First-principles data

r2SCAN+U run on VScMnO5 (C2/c) finished: shear modulus = 56 GPa, Young's modulus = 147 GPa
DFT (r2SCAN) run on MnTi3N (Pm-3m) finished: shear modulus = 107 GPa, Young's modulus = 264 GPa